Relaxed structures from a DFT study of Si on Ge's site next to a vacancy of O in GeO2 (P42/mnm)

They can include metastable forms, forms that only their symmetry keeps from distorting, and reference structures, such as a clean host or a free molecule. Many lattices were held, and may come from another functional. Learned potentials proposed many of the starting structures, and made any amorphous part.

A supercell with the defect (27 Ge, 55 O and 1 Si atoms, charge +2), relaxed in r2SCAN:
83
Lattice="-4.4116 0 8.6103 -8.8233 -4.4116 0 4.4116 -8.8233 -2.8701" pbc="T T T"
O -5.245 -12.442 -1.579
Ge 2.205 -6.605 -1.451
Ge -2.163 -10.977 -1.441
O -3.544 -9.677 -1.444
O 0.917 -9.679 -1.441
O -0.832 -7.974 -1.422
Ge -2.197 -6.625 -1.429
O 0.829 -5.261 -1.436
O -5.75 -10.191 -0.019
O -1.315 -10.165 -0.008
Ge -4.406 -8.821 -0.005
Ge 0.028 -8.802 0.026
O -7.473 -7.517 0.012
O -3.049 -7.471 0.004
O 1.376 -7.483 -0.013
O -5.791 -5.772 0.006
O -1.354 -5.752 0.005
Ge -4.467 -4.477 -0.009
Ge -0.016 -4.425 0.006
O -2.922 -2.923 -0.002
O -8.055 -5.263 1.292
O -5.284 -12.4 1.396
Ge -6.616 -11.033 1.426
Ge -2.206 -11.032 1.375
O -3.541 -9.682 1.42
O -5.252 -7.958 1.432
Ge -6.642 -6.647 1.43
Ge -2.189 -6.622 1.441
O 0.839 -5.272 1.442
O -3.542 -5.24 1.425
O -5.222 -3.525 1.408
O -0.865 -3.505 1.432
O -0.836 -7.964 1.469
Ge -2.317 -2.313 1.585
O -5.731 -10.167 2.846
O -5.813 -5.746 2.844
Ge -8.841 -4.425 2.813
O -7.462 -3.076 2.81
O -7.456 -11.895 2.899
O -1.369 -10.19 2.874
Ge -8.822 -8.821 2.882
Ge -4.385 -8.805 2.857
Ge -0.01 -8.83 2.924
O -7.488 -7.468 2.863
O -3.025 -7.481 2.881
O -1.342 -5.761 2.887
Ge -4.455 -4.449 2.875
O -1.382 -1.363 2.864
O -3.107 -3.102 2.96
Ge -6.573 -10.977 4.275
O -7.957 -9.671 4.31
O -3.493 -9.677 4.313
O -5.248 -7.966 4.294
O -9.68 -7.948 4.318
Ge -6.628 -6.619 4.307
Ge -2.207 -6.606 4.322
O -8.008 -5.295 4.269
O -3.586 -5.285 4.306
O -5.292 -3.563 4.301
O -3.559 -0.858 4.344
O -0.832 -8.026 4.442
Ge -2.212 -2.202 4.363
O -7.518 -3.103 5.646
Si -8.606 -13.014 5.74
O -7.418 -11.857 5.729
O -5.732 -10.151 5.728
Ge -8.819 -8.81 5.745
Ge -4.396 -8.805 5.743
O -7.466 -7.469 5.746
O -3.072 -7.459 5.743
O -5.782 -5.746 5.743
O -1.357 -5.74 5.74
Ge -8.861 -4.443 5.71
Ge -4.426 -4.415 5.738
O -10.218 -5.741 5.788
O -3.089 -3.05 5.77
Ge -6.725 -2.312 7.022
O -9.674 -7.958 7.18
Ge -11.059 -6.649 7.207
O -7.957 -5.237 7.179
O -9.634 -3.524 7.182
O -5.278 -3.498 7.189
O -3.643 -0.85 7.321

A supercell with the defect (27 Ge, 55 O and 1 Si atoms, charge +2), relaxed in HSE06:
83
Lattice="-4.4116 0 8.6103 -8.8233 -4.4116 0 4.4116 -8.8233 -2.8701" pbc="T T T"
O -5.238 -12.439 -1.577
Ge 2.202 -6.601 -1.451
Ge -2.161 -10.973 -1.44
O -3.546 -9.673 -1.444
O 0.911 -9.676 -1.434
O -0.828 -7.974 -1.422
Ge -2.197 -6.626 -1.429
O 0.825 -5.259 -1.436
O -5.754 -10.192 -0.02
O -1.318 -10.166 -0.007
Ge -4.406 -8.823 -0.006
Ge 0.03 -8.801 0.025
O -7.477 -7.513 0.012
O -3.046 -7.468 0.004
O 1.378 -7.479 -0.013
O -5.799 -5.782 0.006
O -1.357 -5.755 0.006
Ge -4.487 -4.496 -0.009
Ge -0.021 -4.426 0.005
O -2.887 -2.887 -0.001
O -8.053 -5.257 1.295
O -5.281 -12.401 1.395
Ge -6.615 -11.033 1.424
Ge -2.205 -11.03 1.374
O -3.544 -9.679 1.42
O -5.251 -7.963 1.431
Ge -6.646 -6.655 1.433
Ge -2.189 -6.624 1.441
O 0.836 -5.27 1.442
O -3.548 -5.238 1.421
O -5.219 -3.529 1.404
O -0.863 -3.512 1.439
O -0.832 -7.967 1.47
Ge -2.317 -2.312 1.592
O -5.735 -10.168 2.846
O -5.814 -5.751 2.843
Ge -8.837 -4.421 2.812
O -7.458 -3.07 2.81
O -7.451 -11.89 2.899
O -1.371 -10.192 2.876
Ge -8.824 -8.824 2.881
Ge -4.386 -8.803 2.859
Ge -0.004 -8.825 2.926
O -7.486 -7.467 2.865
O -3.026 -7.476 2.88
O -1.347 -5.764 2.888
Ge -4.457 -4.451 2.874
O -1.384 -1.365 2.862
O -3.105 -3.101 2.96
Ge -6.572 -10.973 4.274
O -7.961 -9.668 4.31
O -3.5 -9.673 4.307
O -9.678 -7.95 4.318
O -5.247 -7.967 4.296
Ge -6.63 -6.618 4.307
Ge -2.21 -6.604 4.321
O -8.01 -5.291 4.269
O -3.591 -5.283 4.306
O -5.29 -3.565 4.299
O -3.56 -0.855 4.346
O -0.825 -8.024 4.441
Ge -2.212 -2.2 4.364
O -7.516 -3.1 5.647
Si -8.601 -13.009 5.74
O -7.413 -11.851 5.729
O -5.735 -10.151 5.728
Ge -8.819 -8.808 5.744
Ge -4.394 -8.806 5.743
O -7.466 -7.465 5.746
O -3.066 -7.46 5.742
O -5.787 -5.75 5.743
O -1.361 -5.741 5.74
Ge -8.862 -4.443 5.71
Ge -4.429 -4.416 5.738
O -10.218 -5.745 5.788
O -3.085 -3.049 5.769
Ge -6.724 -2.309 7.016
O -9.673 -7.962 7.181
Ge -11.062 -6.655 7.205
O -7.962 -5.233 7.183
O -9.631 -3.528 7.185
O -5.276 -3.504 7.182
O -3.64 -0.844 7.319

A supercell with the defect (27 Ge, 55 O and 1 Si atoms, charge +2), relaxed in PBEsol:
83
Lattice="-4.4116 0 8.6103 -8.8233 -4.4116 0 4.4116 -8.8233 -2.8701" pbc="T T T"
O -5.248 -12.44 -1.578
Ge 2.205 -6.604 -1.451
Ge -2.162 -10.977 -1.441
O -3.549 -9.682 -1.444
O 0.917 -9.68 -1.443
O -0.828 -7.972 -1.421
Ge -2.197 -6.625 -1.43
O 0.824 -5.264 -1.436
O -5.754 -10.187 -0.018
O -1.317 -10.162 -0.008
Ge -4.407 -8.821 -0.006
Ge 0.03 -8.802 0.026
O -7.465 -7.524 0.012
O -3.044 -7.475 0.004
O 1.379 -7.484 -0.013
O -5.795 -5.765 0.007
O -1.358 -5.749 0.005
Ge -4.463 -4.473 -0.009
Ge -0.017 -4.426 0.005
O -2.925 -2.932 -0.002
O -8.064 -5.272 1.291
O -5.281 -12.397 1.395
Ge -6.616 -11.034 1.426
Ge -2.204 -11.03 1.376
O -3.545 -9.685 1.42
O -5.246 -7.953 1.433
Ge -6.643 -6.648 1.43
Ge -2.189 -6.623 1.441
O 0.834 -5.275 1.443
O -3.543 -5.242 1.425
O -5.214 -3.518 1.409
O -0.859 -3.499 1.43
O -0.831 -7.96 1.469
Ge -2.317 -2.314 1.582
O -5.734 -10.163 2.846
O -5.821 -5.74 2.843
Ge -8.84 -4.424 2.813
O -7.458 -3.08 2.809
O -7.452 -11.899 2.9
O -1.372 -10.186 2.874
Ge -8.823 -8.82 2.882
Ge -4.384 -8.804 2.858
Ge -0.009 -8.829 2.925
O -7.483 -7.471 2.864
O -3.02 -7.484 2.881
O -1.345 -5.757 2.887
Ge -4.455 -4.45 2.874
O -1.386 -1.359 2.863
O -3.101 -3.106 2.961
Ge -6.572 -10.976 4.276
O -7.962 -9.674 4.311
O -3.493 -9.677 4.315
O -5.245 -7.963 4.294
O -9.675 -7.943 4.318
Ge -6.629 -6.617 4.306
Ge -2.207 -6.605 4.321
O -8.015 -5.3 4.269
O -3.592 -5.289 4.305
O -5.288 -3.56 4.301
O -3.563 -0.861 4.345
O -0.835 -8.027 4.443
Ge -2.21 -2.199 4.362
O -7.513 -3.106 5.645
Si -8.611 -13.02 5.741
O -7.412 -11.862 5.729
O -5.736 -10.146 5.728
Ge -8.818 -8.808 5.745
Ge -4.397 -8.804 5.743
O -7.461 -7.473 5.745
O -3.072 -7.458 5.743
O -5.786 -5.742 5.743
O -1.362 -5.734 5.74
Ge -8.862 -4.443 5.71
Ge -4.425 -4.413 5.737
O -10.225 -5.734 5.79
O -3.084 -3.052 5.769
Ge -6.725 -2.311 7.025
O -9.668 -7.951 7.18
Ge -11.06 -6.648 7.208
O -7.958 -5.238 7.178
O -9.626 -3.516 7.181
O -5.271 -3.491 7.191
O -3.652 -0.859 7.322

A supercell with the defect (27 Ge, 55 O and 1 Si atoms, charge +2), relaxed in RPBE:
83
Lattice="-4.4116 0 8.6103 -8.8233 -4.4116 0 4.4116 -8.8233 -2.8701" pbc="T T T"
O -5.259 -12.45 -1.585
Ge 2.206 -6.606 -1.451
Ge -2.165 -10.982 -1.442
O -3.549 -9.687 -1.444
O 0.927 -9.678 -1.449
O -0.83 -7.969 -1.42
Ge -2.197 -6.624 -1.429
O 0.826 -5.267 -1.436
O -5.751 -10.186 -0.019
O -1.316 -10.16 -0.01
Ge -4.407 -8.82 -0.006
Ge 0.03 -8.803 0.026
O -7.456 -7.534 0.012
O -3.044 -7.478 0.004
O 1.378 -7.488 -0.013
O -5.794 -5.754 0.007
O -1.357 -5.742 0.005
Ge -4.453 -4.464 -0.01
Ge -0.013 -4.425 0.005
O -2.934 -2.945 -0.003
O -8.079 -5.287 1.284
O -5.281 -12.392 1.395
Ge -6.616 -11.035 1.427
Ge -2.204 -11.031 1.375
O -3.544 -9.69 1.42
O -5.244 -7.947 1.434
Ge -6.643 -6.644 1.428
Ge -2.188 -6.622 1.441
O 0.836 -5.28 1.444
O -3.539 -5.245 1.426
O -5.212 -3.511 1.409
O -0.853 -3.486 1.426
O -0.831 -7.956 1.47
Ge -2.313 -2.311 1.577
O -5.733 -10.161 2.847
O -5.824 -5.73 2.841
Ge -8.842 -4.426 2.811
O -7.46 -3.088 2.808
O -7.455 -11.907 2.903
O -1.371 -10.182 2.873
Ge -8.821 -8.819 2.882
Ge -4.383 -8.805 2.858
Ge -0.012 -8.831 2.928
O -7.482 -7.475 2.863
O -3.02 -7.488 2.881
O -1.341 -5.754 2.888
Ge -4.453 -4.449 2.873
O -1.385 -1.354 2.863
O -3.099 -3.108 2.958
Ge -6.575 -10.98 4.277
O -7.961 -9.68 4.311
O -3.483 -9.675 4.321
O -5.246 -7.959 4.293
O -9.674 -7.938 4.318
Ge -6.627 -6.616 4.306
Ge -2.206 -6.606 4.322
O -8.016 -5.305 4.269
O -3.59 -5.292 4.304
O -5.287 -3.555 4.301
O -3.564 -0.865 4.344
O -0.847 -8.036 4.45
Ge -2.209 -2.198 4.361
O -7.511 -3.108 5.648
Si -8.621 -13.03 5.74
O -7.42 -11.876 5.729
O -5.736 -10.146 5.728
Ge -8.817 -8.808 5.745
Ge -4.397 -8.803 5.743
O -7.459 -7.477 5.745
O -3.078 -7.456 5.743
O -5.785 -5.736 5.744
O -1.359 -5.731 5.74
Ge -8.861 -4.442 5.71
Ge -4.423 -4.412 5.738
O -10.229 -5.725 5.792
O -3.083 -3.056 5.769
Ge -6.721 -2.308 7.029
O -9.666 -7.944 7.179
Ge -11.06 -6.644 7.209
O -7.955 -5.241 7.177
O -9.624 -3.51 7.181
O -5.264 -3.476 7.196
O -3.667 -0.873 7.329
